Calculated properties

* Mn6Co5Pt (space group Immm), (001)-oriented surface, 18.2 Å thin film: DFT (PBEsol) surface energy γ 2.80 J/m²
* SrTe2 (space group I4/mcm), (100)-oriented surface, 13.8 Å thin film: mBEEF (remark: doubtful: it includes the strain energy of another functional's geometry) surface energy γ 0.36 J/m²